Within DFT (r2SCAN), SrAl2Si2 [P63/mmc] is found to have a resistivity times mean free path along worst axis of 128 ×10⁻¹⁶ Ω m².
LuNiF6 [C2/m, monoclinic] was studied in hybrid DFT (HSE06), where its calculated band gap equals 2.8 eV.